1. alpha-CsReO4 (space group I41/amd), (001) surface, 7.3 Å film: LDA electron affinity 3.32 eV
2. zinc-blende AlAs (space group F-43m), (110) surface, 18.1 Å film: HSE electron affinity 4.20 eV [measured: AlAs (zincblende, F-43m): electron affinity 3.5 eV (298 K)]
3. ZrO2 (space group P42/nmc), (100) surface, 21.7 Å film: GGA-PBEsol electron affinity 2.43 eV [measured: ZrO2 (phase not stated): electron affinity 2.5 eV]
4. tetragonal Al$_5$P$_2$As$_3$ (space group I$\bar{4}$m2, tetragonal), (100) facet, film thickness 7.9 Å: HSE electron affinity 4.12 eV
5. Al3PSb2 (space group Imm2), (100) surface, 10.5 Å film: PBEsol+D3 electron affinity 4.54 eV
6. GeMg2Se3 (space group P-3m1), (11-20) surface, 7.9 Å film: HSE electron affinity 3.41 eV
7. hexagonal GeO$_2$, (0001) facet, film thickness 9.5 Å: GGA-PBEsol electron affinity 4.72 eV
8. rhombohedral PbHgSTe (space group R3m, rhombohedral), (11$\bar{2}$0) facet, film thickness 9.6 Å: PBEsol+D3(BJ) electron affinity 3.69 eV
9. monoclinic Si (space group C2/m, monoclinic), (001) facet, slab thickness 11.1 Å, H-passivated: r²SCAN electron affinity 3.83 eV
10. rhombohedral BeGePAs (space group R3m, rhombohedral), (11$\bar{2}$0) facet, film thickness 7.5 Å: LDA electron affinity 4.90 eV
11. GaN, (110) thin film, ~8 Å thick, outermost Ga replaced by In: r²SCAN electron affinity 4.39 eV
12. Sc2InY2N5 (space group Immm), (010) surface, 9.3 Å film: GGA-PBEsol electron affinity 3.03 eV
13. HfO2 (space group P42/nmc), (100) surface, 7.1 Å film: rSCAN electron affinity 1.87 eV [measured: HfO2 (phase not stated): electron affinity 2.5 eV]
14. HgCd2S2Se (space group P3m1), (11-20) surface, 6.3 Å film: HSEsol electron affinity 4.03 eV
15. monoclinic GeSiN$_2$O (space group Cc, monoclinic), (010) facet, film thickness 11.2 Å: LDA electron affinity 4.43 eV
16. trigonal Al$_3$P$_2$As (space group P3m1, trigonal), (11$\bar{2}$0) facet, film thickness 7.8 Å: PBE+D3(BJ) electron affinity 4.35 eV
17. orthorhombic BN (space group Fmm2, orthorhombic), nanosheet, 4 layers thick: revPBE electron affinity 1.81 eV [measured: BN (cubic, F-43m): electron affinity -0.3 eV]
18. rhombohedral SrBaF$_4$ (space group R$\bar{3}$m, rhombohedral), (11$\bar{2}$0) facet, film thickness 4.3 Å: GGA-PBE electron affinity 1.15 eV
19. LuScPt2Bi2 (space group R3m), (11-20) surface, 4.7 Å film: GGA-PBE electron affinity 3.64 eV
20. Ta2Mo2O11 (space group R-3m), sheet, 2 layers: GGA-PBE electron affinity 5.99 eV
21. monoclinic TiHfN$_2$Cl$_2$ (space group P2$_1$/m, monoclinic), nanosheet, 2 layers thick: PBE+D3(BJ) electron affinity 5.22 eV
22. rhombohedral InAlO$_3$ (space group R3c, rhombohedral), (11$\bar{2}$0) facet, film thickness 10.4 Å: PBE+D3(BJ) electron affinity 5.03 eV
23. reidite (ZrSiO$_4$) (space group I4$_1$/a, tetragonal), (001) facet, film thickness 8.0 Å: LDA electron affinity 3.74 eV
24. orthorhombic SnPb$_2$Se$_3$ (space group Immm, orthorhombic), (100) facet, film thickness 8.5 Å: GGA-PBE electron affinity 3.52 eV
25. tetragonal SnPbTe$_2$ (space group P4/mmm, tetragonal), (110) facet, film thickness 16.2 Å: PW91 electron affinity 3.92 eV
26. tetragonal CdMg$_4$S$_5$ (space group I$\bar{4}$m2, tetragonal), (100) facet, film thickness 4.0 Å: HSE03 electron affinity 3.06 eV
27. WSe$_2$, nanosheet: LDA electron affinity 3.67 eV
28. B$_2$CSe, nanosheet: r²SCAN+rVV10 (remark: doubtful) electron affinity 3.48 eV
29. monoclinic RbBSe$_3$ (space group P2$_1$/c, monoclinic), (010) facet, film thickness 12.3 Å: GGA-PBEsol electron affinity 2.14 eV
30. Bi2BrI3Cl2, sheet: GGA-PBEsol (remark: doubtful) electron affinity 4.10 eV
31. rhombohedral AlInSc$_2$N$_4$ (space group R$\bar{3}$m, rhombohedral), (11$\bar{2}$0) facet, film thickness 7.9 Å: r²SCAN electron affinity 2.99 eV
32. tetragonal TiZrSr$_2$O$_6$ (space group I4/m, tetragonal), (100) facet, film thickness 8.4 Å: GGA-PBE electron affinity 3.02 eV